DFT results

Cd2SiGeP2Bi2 (space group C2, no. 5) by r²SCAN => highest Γ-point phonon frequency of the simulation cell 407.9 1/cm, ΔH_mix relative to CdGePBi (I212121) and CdSiPBi (I212121) -0.961 meV atom⁻¹
Mg5SSe4 (space group I4/mmm, no. 139) by CAM-B3LYP (remark: doubtful: the k-mesh, or the interpolation on it, may be too coarse) => theoretical band gap 6.20 eV